According to r2SCAN, YNiAl₃ (010) [Pnma, #62] (6.0 Å slab) has a mean NN distance of 2.505 Å, a geometric slab thickness excluding atomic radii of 4.155 Å and a minimum nearest-neighbour distance of 2.341 Å.
According to r2SCAN, the (110) surface of FeZn [P4/mmm] (8.9 Å film) has a mean NN distance of 2.516 Å, a geometric slab thickness excluding atomic radii of 7.335 Å and a minimum nearest-neighbour distance of 2.453 Å.
At the PBEsol level, a (010) film of Ti3V2C5 (about 8 Å thick, with Ta for the outermost Ti) shows a mean NN distance of 2.030 Å, a thickness between the outermost atoms of 6.577 Å and a nearest-neighbour distance from a substitution site to the rest of the slab of 2.026 Å.
According to r2SCAN, UGe₃ (111) [Pm-3m, #221] (7.2 Å slab) has a mean NN distance of 2.848 Å, a geometric slab thickness excluding atomic radii of 4.994 Å and a minimum nearest-neighbour distance of 2.828 Å.
According to HSE06+D3, a 2D slab of NbSe₂Cl₂ [P-1, #2] (2-layer) has a mean NN distance of 2.457 Å, a thickness between the outermost atoms of 11.02 Å and an average interlayer distance d of 6.682 Å.
According to HSE06, the (11-20) surface of BaSrSbI [R3m] (4.9 Å film) has a mean NN distance of 3.219 Å, a geometric slab thickness excluding atomic radii of 2.493 Å and a minimum nearest-neighbour distance of 3.155 Å.
According to r2SCAN, Ni₅Al₃ (100) [Pbam, #55] (12.4 Å slab) has a mean NN distance of 2.388 Å, a geometric slab thickness excluding atomic radii of 11.45 Å and a minimum nearest-neighbour distance of 2.340 Å.
At the HSE06 level, a (010) slab of copper indium disulfide (CuInS₂) [Pna2₁, #33] (7.7 Å slab) shows a mean NN distance of 2.319 Å, a geometric slab thickness excluding atomic radii of 6.355 Å and a minimum nearest-neighbour distance of 2.234 Å.
At the r2SCAN level, the (110) surface of Sc4TiIr5 [P4/mmm] (8.7 Å film) shows a mean NN distance of 2.678 Å, a geometric slab thickness excluding atomic radii of 6.962 Å and a minimum nearest-neighbour distance of 2.508 Å.
According to HSE06, CsCaSbCl₆ (11-20) [P312, #149] (10.5 Å slab) has a mean NN distance of 2.677 Å, a geometric slab thickness excluding atomic radii of 9.853 Å and a minimum nearest-neighbour distance of 2.449 Å.
At the HSE06 level, FrCdI₃ (110) [C2/m, #12] (17.4 Å slab) shows a mean NN distance of 3.021 Å, a geometric slab thickness excluding atomic radii of 16.59 Å and a minimum nearest-neighbour distance of 2.711 Å.
According to r2SCAN, UWC₂ (001) [Pnma, #62] (5.5 Å slab) has a mean NN distance of 2.062 Å, a geometric slab thickness excluding atomic radii of 4.798 Å and a minimum nearest-neighbour distance of 1.988 Å.
At the r2SCAN level, Ti₂TaZn (110) [P4/mmm, #123] (4.5 Å slab) shows a mean NN distance of 2.640 Å, a geometric slab thickness excluding atomic radii of 2.285 Å and a minimum nearest-neighbour distance of 2.619 Å.
At the PBEsol level, CaVAs₂O₈ (100) [C2/m, #12] (8.0 Å slab) shows a mean NN distance of 1.730 Å, a geometric slab thickness excluding atomic radii of 7.700 Å and a minimum nearest-neighbour distance of 1.584 Å.
At the r2SCAN level, the (11-20) surface of Sc3Zn2Ga [P-3m1] (7.0 Å film) shows a mean NN distance of 2.840 Å, a geometric slab thickness excluding atomic radii of 4.853 Å and a minimum nearest-neighbour distance of 2.808 Å.
At the r2SCAN level, CsRbPdSe₂ (100) [Imm2, #44] (3.8 Å slab) shows a mean NN distance of 2.787 Å, a geometric slab thickness excluding atomic radii of 3.112 Å and a minimum nearest-neighbour distance of 2.300 Å.
At the r2SCAN level, the (11-20) surface of RbMnVCl6 [P312] (9.5 Å film) shows a mean NN distance of 2.448 Å, a geometric slab thickness excluding atomic radii of 9.615 Å and a minimum nearest-neighbour distance of 2.203 Å.
According to r2SCAN, calcium metagermanate perovskite (100) [Pnma, #62] (8.0 Å slab) has a mean NN distance of 1.928 Å, a geometric slab thickness excluding atomic radii of 7.323 Å and a minimum nearest-neighbour distance of 1.749 Å.
At the HSE06 level, antifluorite dilithium oxide (110) (4.9 Å slab) shows a mean NN distance of 1.922 Å, a geometric slab thickness excluding atomic radii of 3.156 Å and a minimum nearest-neighbour distance of 1.914 Å.
At the r2SCAN level, MgLa₂Co₂ (100) [P4/mbm, #127] (10.9 Å slab) shows a mean NN distance of 2.515 Å, a geometric slab thickness excluding atomic radii of 9.368 Å and a minimum nearest-neighbour distance of 2.288 Å.
According to r2SCAN, Zr₄NbZn₅ (110) [P4/mmm, #123] (9.5 Å slab) has a mean NN distance of 2.730 Å, a geometric slab thickness excluding atomic radii of 7.683 Å and a minimum nearest-neighbour distance of 2.491 Å.
According to r2SCAN, a (10-10) slab of thorium nitride fluoride (ThNF) [R-3m, #166] (4.6 Å slab) has a mean NN distance of 2.242 Å, a geometric slab thickness excluding atomic radii of 3.821 Å and a minimum nearest-neighbour distance of 1.996 Å.
According to HSE06, Ca₂VO₄ (010) [Pbam, #55] (13.7 Å slab) has a mean NN distance of 2.016 Å, a geometric slab thickness excluding atomic radii of 12.52 Å and a minimum nearest-neighbour distance of 1.799 Å.
At the r2SCAN level, the (001) surface of Ti3Ni [Cmcm] (4.1 Å film) shows a mean NN distance of 2.365 Å, a geometric slab thickness excluding atomic radii of 1.902 Å and a minimum nearest-neighbour distance of 2.304 Å.